[DFT-r2SCAN] tetragonal TaSiP (space group P4/nmm, No. 129): shear modulus = 117 GPa, Young's modulus = 291 GPa, Poisson ratio = 0.24, density = 8.81 g/cm³, hydrostatic bulk modulus = 184 GPa, universal anisotropy index = 0.40
[r2SCAN+rVV10] rhombohedral Tl2O (space group R-3m, No. 166): shear modulus = 13.8 GPa, Young's modulus = 35.7 GPa, Poisson ratio = 0.29, density = 10.4 g/cm³, hydrostatic bulk modulus = 26.9 GPa, universal anisotropy index = 0.64; vs measured: density 10.36 g/cm³ (rhombohedral)